Calculated properties

crystal; space group; case; theory; result
CoSn2; I4/mcm; (100) surface, 9.4 Å film; DFT-PBEsol; specific surface energy 1.02 J m-2
Sn2Si3; I-4m2, no. 119; neutral tin-on-silicon antisite (site 2 of 3), calculated in a cell of 30 atoms; DFT (r2SCAN); "average outward relaxation of the first-neighbor shell around the defect 0.166 angstrom; largest atomic shift in the host crystal 0.181 angstrom"
LaCs3I6; P4_2/m, no. 84; rubidium-for-cesium substitution (next to 2 Cs and 8 I), on 1 of 12 sublattice sites; PET-OMAD-S (machine-learned potential); substitutional energy 0.18 eV
HfZr4C5; C2/m; neutral C vacancy (site 1 of 3), 30-atom cell; DFT-PBEsol; average DOS within approximately ±0.4 eV of the Fermi level 0.180 states/eV per atom